crystal & symmetry & system & method & remark & result \\
\hline
amorphous InGaZnO4 & - & Ga atom (neighbours O at 1.81, 1.81, 1.86 and 1.88 Å; nearest metal Ga at 2.85 Å; 2.46 Å from the defect) at interstitial H (charge 0; as H on metal; nearest metals Zn at 2.0 Å, Ga at 2.5 Å, Zn at 2.6 Å, Ga at 2.8 Å and Ga at 3.2 Å) & DFT-r2SCAN & a learned potential made the glass; the structure isn't a minimum in HSE06; this method's Ga and In couplings were 30 to 70% too small in two measured radicals; the isotropic part lacks core polarization; this form is never the stable one in HSE06 & ⁶⁹Ga isotropic hyperfine coupling constant -49.9 MHz; ⁶⁹Ga hyperfine tensor eigenvalue closest to zero -46.6 MHz; principal value of A(⁶⁹Ga) with the second-largest magnitude -51.3 MHz; largest-magnitude principal value of the ⁶⁹Ga hyperfine tensor -51.8 MHz \\
alpha-quartz SiO$_{2}$ & P3$_{2}$21, trigonal & ($\mathrm{N_{O}}$–$\mathrm{F_{i}}$) defect complex, charge +1, spin 1/2, about C1 symmetry, nucleus: N with 1 F at 1.33 Å and 2 Si at 1.84 to 1.85 Å, part of the defect and with the most spin & DD-PBE0 on HSE06 geometries & - & a$_{iso}$(¹⁴N) 45.9 MHz; ¹⁴N anisotropic hyperfine constant b (A∥ = a + 2b) 44.5 MHz; local spin population from Voronoi analysis 0.822 electrons \\
amorphous Al2O3 with 7.2 OH per nm² & - & bis(cyclopentadienyl)ruthenium adsorbed, 1.11 nm² cell, gas at 10 Pa & transition-state theory on HSE06-D3(BJ)//r²SCAN+rVV10 & not checked against measurements; one patch of a glass that a learned potential made; the slab has a lower form & log10(θ) at adsorption-desorption equilibrium for the intact molecule, 250 °C, reactions ignored -3.8 \\
B$_{2}$H$_{6}$ adsorbate on hexagonal La$_{2}$O$_{3}$(0001) bearing 10.0 OH per nm² from hydroxylation & - & coverage 0.83 per nm², reacted: 1 of its B on 1 O, 1 of its H on 1 La, rearranged, and in the adsorbate 1 B-H bond opened, and in the surface 1 O-H bond opened and 1 O-H bond formed & ωB97M-V//r²SCAN+rVV10 & not checked against measurements; one of several forms of this termination; the surface is metastable, as it has a lower form; other products may be lower & reactive chemisorption energy, gas-phase reference (negative = exothermic) -1.67 eV \\
a-In–Ga–Zn–O with cation ratio In:Ga:Zn = 1:1:2 & - & O atom (bonded to 1 In, 1 Ga and 1 Zn at 1.82 to 2.11 Å), defect-free, melt-quenched sample 5 & DFT-r2SCAN & such values missed their lab check; a learned potential made the glass & ¹⁷O quadrupole coupling C_Q (eQV_zz/h) 4.50 MHz; electric field gradient asymmetry parameter 0.12 \\
HfCl$_{3}$(NH$_{3}$) → HfCl$_{3}$ + NH$_{3}$ (gas phase) & - & - & PBE0-D3(BJ)//ωB97X-D3(BJ) & not checked against measurements & energy required to break the bond at T = 0 K 1.01 eV \\
metathesis reaction ScBr$_{3}$ + Al(CH$_{3}$)$_{3}$ → Sc(CH$_{3}$)Br$_{2}$ + Al(CH$_{3}$)$_{2}$Br in the gas phase & - & - & ωB97X-D3(BJ) & - & Δ$_{r}$S(298 K, 1 bar) 27.2 J/(mol K); reaction zero-point energy change ΔE$_{ZPE}$ -2.7 kJ/mol \\
fluorinated wurtzite ZnO(0001), with 5.6 bridging F per nm², after adsorbing 0.9 HF per nm² & - & 1.08 nm² cell & HSE06//r²SCAN+rVV10 & a rebuilt layer, which a real surface needn't reach; the polar slab has an unscreened field & E$_{HOMO}$ of the slab's top half (vs. vacuum level) -7.42 eV; conduction band minimum of the slab's upper half relative to vacuum -4.49 eV \\
Si-I & - & $\mathrm{As_{i}}$, charge 0, spin 1/2, about Cs symmetry, nucleus: Si with 4 Si at 2.36 Å, 5.29 Å from the atom with the most spin, mean of 2 alike & PBEsol on HSE06 geometries & the isotropic part lacks core polarization & A$_{iso}$(²⁹Si) -15.6 MHz; ²⁹Si dipolar hyperfine coupling T (A∥ = a$_{iso}$ + 2T) -0.76 MHz \\
non-crystalline In$_{2}$O$_{3}$ & - & In atom (bonded to 5 O; 3.14 Å from the defect) at interstitial H (charge -1; as H on metal; nearest metals In at 1.9 Å, In at 2.0 Å, In at 2.9 Å, In at 3.1 Å and In at 3.1 Å) & DFT-r2SCAN & not checked against measurements; a learned potential made the glass; usually not the lowest form at this charge; without the cell's charged background, about 0.2 eV higher per unit of positive charge; with the core hole its sign may differ & initial-state contribution to the In 1s binding energy shift from the average over In atoms in the defect-free film 0.20 eV; initial-state In 1s core-level shift (CLS) from the same atom's binding energy in the pristine structure 0.14 eV \\
m-WO$_{3}$(001), clean surface & - & ligand transfer O* + SOCl2 → O-SOCl* + Cl*, which hands Cl to a top W atom (originally bonded to 5 O), 1.08 nm² supercell & transition-state theory on ωB97M-V//r²SCAN+rVV10 & not checked against measurements & log10 of the reaction rate per free site (s⁻¹) from the gas at 1 Torr and 150 °C -1.6; log10 of the reaction rate per free site (s⁻¹) from the gas at 1 Torr and 250 °C -1.3; log10 of the reaction rate per free site (s⁻¹) from the gas at 1 Torr and 350 °C -1.0; log10 k$_{ads}$→TS (s⁻¹) at 150 °C, adsorbed state as reactant -0.1; log10 k$_{ads}$→TS (s⁻¹) at 250 °C, adsorbed state as reactant 2.3; log10 k$_{ads}$→TS (s⁻¹) at 350 °C, adsorbed state as reactant 3.9 \\
Ga & Cmcm & r2SCAN structure, axes a < c < b & DFT-r2SCAN & the lattice has imaginary phonons at 295 K in one or more functionals & mean Fermi velocity v$_{F}$ 16.6 ×10⁵ m/s \\
ZnSe & F-43m & coherent twin boundary on (111), a rotation twin, under 2% compressive biaxial strain in the plane & HSE06 on r²SCAN geometries & - & change in electron potential energy across the fault in the direction of the cation face 0.002 eV \\
the gas-phase ion-pair formation e⁻ + MgH(NHMe) → MgH⁻ + NHMe⁺ (rearranged) + e⁻ & - & - & PBE0-D3(BJ)//ωB97X-D3(BJ) & not checked against measurements & thermodynamic energy threshold E$_{thr}$ at 0 K 8.29 eV \\
reaction SiF$_{3}$CH$_{3}$(a) → SiF$_{2}$CH$_{3}$(a) + F(a) on PtSi(011), Si termination, b < a < c axis convention & - & - & harmonic transition-state theory on RPBE//rev-vdW-DF2 & - & log10 of the reverse rate coefficient in s⁻¹ per surface site at 300 °C, for unit coverages of the reacting species -5.2; reactive sticking coefficient at 300 °C (log10) -15.2 \\
a-C:H network whose H atomic fraction is 36% (represented by C$_{96}$H$_{54}$) & - & one Ar atom & r²SCAN+rVV10 & not checked against measurements; the glass is a bond-switching model & solution energy E$_{sol}$ at the lowest-energy site (gas-phase reference, negative = bound, median over 5 simulation cells) -0.28 eV; dissolution energy at the most favorable site including zero-point energy (referenced to the free gas, negative for binding, median across 5 cells) -0.27 eV \\